Calculated properties

We ran r²SCAN+rVV10 on Cs₃NpSe₄ (Cmmm, No. 65) and found that its ΔE_hull is 99 meV per atom, its energy of cohesion is 3.65 eV/atom, its D_calc is 5.13 g cm⁻³ and its formation energy with SOC is -1.399 eV/atom.
We ran HSE on PbPuF₆ (R-3m, No. 166) and found that its calculated energy gap is 3.79 eV.
We ran r²SCAN on Th9PaO20 (P-1) and found that its calculated energy gap is 0.67 eV.
When hexagonal ZnIn2S4 (P-3m1) is calculated with r²SCAN+rVV10, the electron mass m* in the basal (ab) plane is 0.24 m0 and the effective electron mass in the c direction is 0.34 m0.